## WFe2Pt3 (P4/mmm)
r2SCAN results
log moment slope with log volume: 0.42
hydrostatic bulk modulus: 240 GPa

## Ba2NiPt4Ge3 (P-4m2)
r2SCAN results
log moment slope with log volume: 2.50
hydrostatic bulk modulus: 97.3 GPa

## Ni3In (Pm-3m)
r2SCAN results
log moment slope with log volume: 1.24
hydrostatic bulk modulus: 173 GPa

## RbMnSe2 (I-4m2)
r2SCAN+rVV10 results
log moment slope with log volume: 0.33
hydrostatic bulk modulus: 32.7 GPa

## Ti5CuGa3 (P63/mcm)
r2SCAN results
log moment slope with log volume: 4.09
hydrostatic bulk modulus: 123 GPa

## HfMn6Si6 (P6/mmm)
r2SCAN results
log moment slope with log volume: 1.12
hydrostatic bulk modulus: 176 GPa

## Sc6Rh2O (P21/c)
r2SCAN results
log moment slope with log volume: 2.93
hydrostatic bulk modulus: 102 GPa

## TaFeCoNi (Pmmm)
r2SCAN results
log moment slope with log volume: 1.60
hydrostatic bulk modulus: 225 GPa

## MnTeS4 (P2/m)
r2SCAN+rVV10 results
log moment slope with log volume: 0.28
hydrostatic bulk modulus: 26.6 GPa

## MnPt4 (C2/m)
r2SCAN results
log moment slope with log volume: 0.44
hydrostatic bulk modulus: 232 GPa

## Y2Co3 (Immm)
r2SCAN results
log moment slope with log volume: 0.85
hydrostatic bulk modulus: 93.5 GPa

## ZnMnGa4Se8 (P-4)
r2SCAN+rVV10 results
log moment slope with log volume: 0.05
hydrostatic bulk modulus: 44.4 GPa

## HfNb3Fe8 (P3m1)
r2SCAN results
log moment slope with log volume: 1.23
hydrostatic bulk modulus: 166 GPa

## Sr4AuO6 (R-3c)
r2SCAN results
log moment slope with log volume: 0.07
hydrostatic bulk modulus: 98.3 GPa

## Sc3Co2Cu (P4/mmm)
r2SCAN results
log moment slope with log volume: 1.60
hydrostatic bulk modulus: 97.8 GPa

## MnCoGe (P-62m)
r2SCAN results
log moment slope with log volume: 0.46
hydrostatic bulk modulus: 139 GPa

## VFeP (Pnma)
r2SCAN results
log moment slope with log volume: 11.9
hydrostatic bulk modulus: 222 GPa

## Ru2FeGa (Fm-3m)
r2SCAN results
log moment slope with log volume: 0.78
hydrostatic bulk modulus: 235 GPa

## GdPt3 (Pm-3m)
r2SCAN results
log moment slope with log volume: 0.03
hydrostatic bulk modulus: 182 GPa

## Zr5B6 (Cmmm)
r2SCAN results
log moment slope with log volume: 0.08
hydrostatic bulk modulus: 185 GPa

## FeCo2 (C2/m)
r2SCAN results
log moment slope with log volume: 0.40
hydrostatic bulk modulus: 201 GPa

## Rh2VIn (P4/mmm)
r2SCAN results
log moment slope with log volume: 1.94
hydrostatic bulk modulus: 193 GPa

## YMnNi4 (Cmmm)
r2SCAN results
log moment slope with log volume: 0.62
hydrostatic bulk modulus: 143 GPa

## NdScSi (I4/mmm)
r2SCAN results
remark: 4f moments left out
log moment slope with log volume: 0.17
hydrostatic bulk modulus: 71.9 GPa

## FeRh4ZnIn2 (P4/mmm)
r2SCAN results
log moment slope with log volume: 0.31
hydrostatic bulk modulus: 187 GPa

## Zr2CrPd (P4/mmm)
r2SCAN results
log moment slope with log volume: 2.93
hydrostatic bulk modulus: 117 GPa

## Ta2FeB2 (P4/mbm)
r2SCAN results
log moment slope with log volume: 1.37
hydrostatic bulk modulus: 271 GPa

## Y6CoSe5 (C2/m)
r2SCAN results
log moment slope with log volume: -0.90
hydrostatic bulk modulus: 66.1 GPa

## EuAgTiO4 (Pbcm)
r2SCAN results
log moment slope with log volume: 0.07
hydrostatic bulk modulus: 111 GPa

## Fe6SiB2 (Immm)
r2SCAN results
log moment slope with log volume: 1.21
hydrostatic bulk modulus: 182 GPa

## VNi2Ru (P4/mmm)
r2SCAN results
log moment slope with log volume: 5.38
hydrostatic bulk modulus: 248 GPa

## ZrTi2Ge (Cmcm)
r2SCAN results
log moment slope with log volume: 1.70
hydrostatic bulk modulus: 126 GPa